Calculated properties

PBEsol predicts that C-site Ge (Ge_C) (4-fold site) in Zr₂Al₂Si₂C₅ (R3̄m, #166) (1-in-15 replacement) has a ΔE_sub of 4.25 eV.
r2SCAN+rVV10 predicts that Si-site Mg (Mg_Si) in Fe₅B₂Si (I4/mcm, #140) (1-in-4 replacement) (remark: doubtful: it includes the strain energy of another functional's geometry) has a ΔE_sub of 2.91 eV.
LDA predicts that Ta substituting for Ca (11-fold site) in Ca2AuGe2 (C2/m) (1 in 12) (remark: doubtful: it includes the strain energy of another functional's geometry) has a ΔE_sub of 3.11 eV.
PET-OMat-S (machine-learned potential) gives Cr-site Fe (Fe_Cr) (site 2 of 2) in Cr₃C₂ (trichromium dicarbide) (Cmcm, #63) (1-in-18 replacement) a ΔE_sub of 0.68 eV.
optB88-vdW gives Ta-site Te (Te_Ta) in LaTaO₄ (lanthanum orthotantalate) (Cmc2₁, #36) (1-in-4 replacement) (remark: doubtful: it includes the strain energy of another functional's geometry) a ΔE_sub of 7.96 eV.
r2SCAN-L predicts that K-site Y (Y_K) (site 1 of 2) in K₃Ta₂PbO₉ (P3̄m1, #164) (1-in-6 replacement) (remark: doubtful: it includes the strain energy of another functional's geometry) has a ΔE_sub of -6.84 eV.
SCAN+rVV10 gives O-site H (H_O) in ZnO (zinc monoxide) (1-in-24 replacement) (remark: doubtful: it includes the strain energy of another functional's geometry) a ΔE_sub of 4.80 eV.
PBEsol gives Zn-site Li (Li_Zn) in Rh₃Zn (I4/mmm, #139) (1-in-8 replacement) a ΔE_sub of 0.56 eV.
SG4 predicts that In-site Hg (Hg_In) in Cu₃In (P6₃/mmc, #194) (1-in-6 replacement) has a ΔE_sub of 0.38 eV.
r2SCAN+D3(BJ) gives Sc-site Ti (Ti_Sc) (site 2 of 2) in Sc₂BiSbTe₆ (P1, #1) (1-in-6 replacement) a ΔE_sub of 1.83 eV.
SevenNet-0 (machine-learned potential) gives N-site F (F_N) (next to 6 Zr) in HfZr₃N₄ (P4/mmm, #123) (1-in-16 replacement) a ΔE_sub of 0.36 eV.
r2SCAN+rVV10 predicts that Se substituting for S (site 1 of 2) in CdS (Pmmn) (1 in 12) has a ΔE_sub of 0.28 eV.
r2SCAN+SOC predicts that Pb substituting for Ag in Ca2IrAgC (P4/mmm) (1 in 6) (remark: doubtful: it includes the strain energy of another functional's geometry) has a ΔE_sub of -0.68 eV.
SCAN+rVV10 predicts that As substituting for Te (site 2 of 4) in Hf4ZrSe6Te4 (P3m1) (1 in 12) (remark: doubtful: it includes the strain energy of another functional's geometry) has a ΔE_sub of 0.99 eV.
r2SCAN+D3(BJ) predicts that Se substituting for I (site 2 of 2) in β-BiI (C2/m) (1 in 12) (remark: doubtful) has a ΔE_sub of 0.95 eV.
r²SCAN gives Ag-site Na (Na_Ag) (site 1 of 2) in Ag₃BiSe₄ (I4̄2m, #121) (1-in-12 replacement) a ΔE_sub of -1.57 eV.
LDA gives Mo-site Bi (Bi_Mo) in epsilon-molybdic oxide (1-in-8 replacement) (remark: doubtful: it includes the strain energy of another functional's geometry) a ΔE_sub of 7.96 eV.
r²SCAN predicts that Sb-site Ge (Ge_Sb) (site 2 of 2) in RbKSb₂S₄ (C2, #5) (1-in-8 replacement) has a ΔE_sub of 0.71 eV.
HSE06 gives In substituting for Mg (14-fold site) in Ba4Mg3Ag (P4/mmm) (1 in 12) (remark: doubtful) a ΔE_sub of -0.86 eV.
r²SCAN gives In-site Cd (Cd_In) (site 2 of 2) in IrIn₈O₈ (I4/mmm, #139) (1-in-16 replacement) a ΔE_sub of 1.61 eV.
r2SCAN+D3(BJ) gives vanadium-site Te (Te_V) in 1T-vanadium(IV) sulfide (1-in-9 replacement) (remark: doubtful: it includes the strain energy of another functional's geometry) a ΔE_sub of 3.79 eV.
r2SCAN-L predicts that Zr substituting for Sr in SrCa7 (Fm-3m) (1 in 4) (remark: doubtful: it includes the strain energy of another functional's geometry) has a ΔE_sub of 1.53 eV.
N12 predicts that Mg-site Ba (Ba_Mg) (6-fold site) in Mg₃Nb₆O₁₁ (P3̄m1, #164) (1-in-6 replacement) (remark: doubtful: it includes the strain energy of another functional's geometry) has a ΔE_sub of 2.78 eV.
vdW-DF3-opt1 gives Ag substituting for Cu in chalcopyrite CuInSe2 (I-42d) (1 in 10) (remark: doubtful: it includes the strain energy of another functional's geometry) a ΔE_sub of 0.22 eV.